compound & symmetry & method & result \\
\hline
ordered Mg₀.₅Zn₀.₅Se & P3m1 & r²SCAN+rVV10 shifted to the HSE06 gap & refractive index n (λ → ∞) 2.27; ε_inf 5.16; refractive index at a wavelength of 589 nm 2.39; double refraction at long wavelengths 0.006; 589 nm birefringence 0.019; Abbe number V_d 12 \\
Sr₂DyNbO₆ & P2₁/c & r2SCAN meta-GGA & splitting of the top two valence bands 0.00 eV \\
La₂PdAgAs₂O₂ & P4̄m2 & r2SCAN meta-GGA & unscreened free-carrier plasma energy ħω_p 3.22 eV; minimum unscreened plasma energy over polarizations 0.85 eV; lowest-energy plasmon 1.61 eV; energy width of the transparent range above the plasmon 0.47 eV; solar absorptance of an opaque sample 60 %; visible light transmittance of a 10 nm film 56 % \\
Ba₂CaF₈ & Cm & r2SCAN meta-GGA & DOS effective mass m_d* of the conduction band 15 m0; electron effective density of states (Nc) at 300 K 1.4e+21 per cm³; splitting between the lowest CB and the next like-spin CB 0.00 eV; effective mass of a hole (m*_h) 5.3 m0; hole density-of-states effective mass 5.0 m0; effective DOS N_v (T = 300 K) 2.8e+20 per cm³ \\
MgCu2Zn2 & R-3m & r2SCAN meta-GGA & average QTAIM charge of Mg 1.59 e; average QTAIM charge of Cu -0.57 e; average QTAIM charge of Zn -0.22 e \\
Y₃GeS₆ & Cmc2₁ & r2SCAN meta-GGA & mean atomic volume 23.3 Å³ per atom \\
CsPdTe & C2/m & r²SCAN+rVV10 & 5p-projected electron count per Te site in the occupied bands 4.7; centroid of the occupied Te 5p PDOS (E_F = 0) -2.65 eV \\
Ag₆TaVSe₈ & P4̄m2 & r²SCAN+rVV10 shifted to the HSE06 gap & real part of the refractive index at 589 nm with the electric field perpendicular to c 2.93; RI at 589 nm (along c) 2.89 \\
Tl₃MnCr₂S₆ & C2/m & r2SCAN meta-GGA & centroid of the occupied Cr 3d PDOS (E_F = 0) -2.54 eV; 3p-projected electron count per S site in the occupied bands 4.7; centroid of the occupied S 3p PDOS (E_F = 0) -3.24 eV \\
PdPt₃B₂ & Pm & r2SCAN meta-GGA & reflectance at 450 nm 46 %; reflectance at 550 nm 47 %; reflectance at 633 nm 48 %; reflectance at 650 nm 48 % \\
Cs₃Np₃ZrSe₈ & R3̄m & r²SCAN+rVV10 & DOS effective mass m_d* of the conduction band 0.31 m0; electron effective density of states (Nc) at 300 K 4.2e+18 per cm³; splitting between the lowest CB and the next like-spin CB 0.23 eV; energy offset to the CBM of the other spin channel 0.30 eV; effective mass of a hole (m*_h) 1.1 m0; hole density-of-states effective mass 1.7 m0 \\
Sc₄Mg₃Zr & P4/mmm & r2SCAN meta-GGA & average QTAIM charge of Sc 0.86 e; average QTAIM charge of Mg -0.69 e; average QTAIM charge of Zr -1.38 e \\